Q: What does LC-ωPBE-D3(BJ)/SMD//B3LYP-D4 give for the aqueous cleavage of the Si-O bond of Si(OH)2-O in the ring Si(OH)2O(SiH2O) (a cluster model of strained SiO2) by HF with H3O⁺ (3 further explicit waters, etchant at 1 mol/L, its parts already together, associative path) (remark: this method missed its lab check)?
A: The Gibbs energy of the reactant complex relative to the separated reactants (25 °C) is 30.9 kJ/mol, the Gibbs energy of the first transition state relative to the separated reactants (Si-F forms and 2 H transfers, 25 °C) is 38.6 kJ/mol, the Gibbs energy of the intermediate relative to the separated reactants (adduct, 25 °C) is -10.4 kJ/mol and the Gibbs energy of the product complex relative to the separated reactants (25 °C) is -90.8 kJ/mol.

Q: What does DLPNO-CCSD(T)/CBS//B3LYP-D4 plus ωB97M-V/SMD solvation give for the aqueous cleavage of the Si-H bond of Si(OSiH3)2(SiH3)-H (a cluster model of silicon's native oxide) by F⁻ (3 further explicit waters, etchant at 1 mol/L, associative path) (remark: this method missed its lab check)?
A: The Gibbs energy of the reactant complex relative to the separated reactants (25 °C) is 29.1 kJ/mol, the Gibbs energy of the intermediate relative to the separated reactants (adduct, 25 °C) is 27.7 kJ/mol, the Gibbs energy of the second transition state relative to the separated reactants (Si-H breaks and H transfer, 25 °C) is 83.2 kJ/mol and the Gibbs energy of the product complex relative to the separated reactants (25 °C) is -58.8 kJ/mol.

Task: estimate the ωB97M-V/SMD//B3LYP-D4 result for the wet-etch reaction in which aqueous F⁻ breaks the Si-Si bond of silicon modeled as a SiH2(OH)-SiF3 cluster (explicit solvation by 3 further H2O, 1 mol dm⁻³ etchant, by an associative mechanism) (remark: this method missed its lab check).
Answer: Gibbs energy of the reactant complex relative to the separated reactants (25 °C) 15.6 kJ/mol, Gibbs energy of the first transition state relative to the separated reactants (Si-F forms, 25 °C) 24.8 kJ/mol, Gibbs energy of the first intermediate relative to the separated reactants (adduct, 25 °C) -7.2 kJ/mol, Gibbs energy of the second transition state relative to the separated reactants (Si-Si breaks, 25 °C) -2.7 kJ/mol, Gibbs energy of the second intermediate relative to the separated reactants (with the bond broken and a new group on the center, 25 °C) -14.7 kJ/mol and Gibbs energy of the third intermediate relative to the separated reactants (with the bond broken and a new group on the center, 25 °C) -9.4 kJ/mol

Task: estimate the r²SCAN-D4/SMD//B3LYP-D4 result for the aqueous-phase attack of the NH2O⁻ ion that cleaves the Si–N bond of Si(OH)3-NH2 (a cluster representing silicon nitride) (explicit solvation by 3 further H2O, 1 mol dm⁻³ etchant, by an associative mechanism) (remark: this method missed its lab check).
Answer: Gibbs energy of the reactant complex relative to the separated reactants (25 °C) -24.3 kJ/mol, Gibbs energy of the first transition state relative to the separated reactants (Si-O forms, 25 °C) 13.7 kJ/mol, Gibbs energy of the first intermediate relative to the separated reactants (adduct, 25 °C) 7.7 kJ/mol, Gibbs energy of the second transition state relative to the separated reactants (H transfer, 25 °C) 14.9 kJ/mol, Gibbs energy of the second intermediate relative to the separated reactants (adduct, 25 °C) -3.6 kJ/mol and Gibbs energy of the third transition state relative to the separated reactants (H transfer, 25 °C) -4.5 kJ/mol

Q: What does PBE0-D3(BJ)/SMD//B3LYP-D4 give for the aqueous cleavage of the Si-H bond of SiH3-H by HF (3 further explicit waters, etchant at 1 mol/L, associative path) (remark: this method missed its lab check)?
A: The Gibbs energy of the reactant complex relative to the separated reactants (25 °C) is 24.2 kJ/mol, the Gibbs energy of the intermediate relative to the separated reactants (adduct, 25 °C) is 81.3 kJ/mol and the Gibbs energy of the product complex relative to the separated reactants (25 °C) is -34.6 kJ/mol.

Q: What does ωB97M-V/SMD//B3LYP-D4 give for NH4⁺-assisted W–O cleavage by aqueous HF2⁻ in the WO2(OH)-OWO2OH model of WO3 (3 extra explicit H2O, [preassociated etchant] = 1 M, via initial coordination of the entering group to the metal) (remark: this method missed its lab check; includes the metal's uptake of water; the metal may hold too few waters; forms with a further bridge, which can be much lower, were left out)?
A: The Gibbs energy of the reactant complex relative to the separated reactants (25 °C) is -37.7 kJ/mol, the Gibbs energy of the first transition state relative to the separated reactants (W-F forms, 25 °C) is 6.0 kJ/mol, the Gibbs energy of the first intermediate relative to the separated reactants (with the bond whole and a new group other than water on the metal, 25 °C) is -42.5 kJ/mol, the Gibbs energy of the second transition state relative to the separated reactants (W-F forms and H transfer, 25 °C) is -27.6 kJ/mol, the Gibbs energy of the second intermediate relative to the separated reactants (with the bond whole and a new group other than water on the metal, 25 °C) is -73.5 kJ/mol and the Gibbs energy of the third transition state relative to the separated reactants (W-O breaks, 25 °C) is -24.6 kJ/mol.

Q: What does PBE0-D3(BJ)/SMD//B3LYP-D4 give for the aqueous cleavage of the Si-Si bond of SiF-Si under the dimer of a nine-atom cage cut from Si(100) and capped with H (a cluster model of silicon) by HF (explicit solvation by 3 further H2O, 1 mol dm⁻³ etchant, by an associative mechanism) (remark: this method missed its lab check)?
A: The Gibbs energy of the reactant complex relative to the separated reactants (25 °C) is 30.1 kJ/mol, the Gibbs energy of the first transition state relative to the separated reactants (Si-F forms and H transfer, 25 °C) is 57.5 kJ/mol, the Gibbs energy of the intermediate relative to the separated reactants (adduct, 25 °C) is 51.4 kJ/mol, the Gibbs energy of the second transition state relative to the separated reactants (Si-Si breaks and H transfer, 25 °C) is 89.7 kJ/mol and the Gibbs energy of the product complex relative to the separated reactants (25 °C) is -42.3 kJ/mol.

Q: What does ωB97M-V/C-PCM//B3LYP-D4 give for acid-mediated hydrolysis of the silicon–chlorine bond by aqueous H3O⁺ on a halogen-etched silicon surface modeled as a Si(SiH3)3–Cl cluster (explicit solvation by 3 further H2O, 1 mol dm⁻³ etchant, by an associative mechanism) (remark: this method missed its lab check; probably too high, as the hydronium must stay beside the bond)?
A: The Gibbs energy of the reactant complex relative to the separated reactants (25 °C) is 42.9 kJ/mol, the Gibbs energy of the intermediate relative to the separated reactants (adduct, 25 °C) is 74.4 kJ/mol, the Gibbs energy of the second transition state relative to the separated reactants (Si-Cl breaks and H transfer, 25 °C) is 94.3 kJ/mol and the Gibbs energy of the product complex relative to the separated reactants (25 °C) is 80.8 kJ/mol.